We ran DFT-r2SCAN on Hf2ZnGe (P2_1/m, #11) and found that its D(E_F) with spin-orbit interaction is 0.48 per eV per atom. We ran DFT-r2SCAN on Co3Pt (Pmmn, #59) and found that its D(E_F) with spin-orbit interaction is 0.56 per eV per atom and its cohesive energy including spin-orbit coupling is 4.85 eV/atom.